DFT results

CaY₂P (R3̄m, no. 166) by r2SCAN+rVV10 => width of hyperbolic range 0.00 eV, mean interband ε2 from 800 to 2500 nm 22
SrCuIn (C2/m, no. 12) by r2SCAN => width of hyperbolic range 0.00 eV, mean interband ε2 from 800 to 2500 nm 38
ordered Zr₀.₅Ti₀.₅ (Amm2, no. 38) by r2SCAN => width of hyperbolic range 0.00 eV, mean interband ε2 from 800 to 2500 nm 56
SrCa2Au6 (Immm) by r2SCAN => width of hyperbolic range 0.00 eV, mean interband ε2 from 800 to 2500 nm 17
LaNi₂GaAs (P4/nmm, no. 129) by r2SCAN => width of hyperbolic range 0.00 eV, mean interband ε2 from 800 to 2500 nm 28
InSnSb (Cm, no. 8) by r2SCAN+rVV10 => width of hyperbolic range 0.00 eV, mean interband ε2 from 800 to 2500 nm 71
Ca₂Au₄Ga₃Sb (P4̄m2, no. 115) by r2SCAN => width of hyperbolic range 0.00 eV, mean interband ε2 from 800 to 2500 nm 34
La₂Cu₂In (Cmmm, no. 65) by r2SCAN => width of hyperbolic range 0.00 eV, mean interband ε2 from 800 to 2500 nm 38
TiV₂W (P4/mmm, no. 123) by r2SCAN => width of hyperbolic range 0.00 eV, mean interband ε2 from 800 to 2500 nm 37
CaPd₅In₂ (Immm, no. 71) by r2SCAN => width of hyperbolic range 0.00 eV, mean interband ε2 from 800 to 2500 nm 35
YBi₃ (Pmm2, no. 25) by r2SCAN+rVV10 => width of hyperbolic range 0.00 eV, mean interband ε2 from 800 to 2500 nm 39
Y₂Zn₅Ga (Cmcm, no. 63) by r2SCAN => width of hyperbolic range 0.00 eV, mean interband ε2 from 800 to 2500 nm 43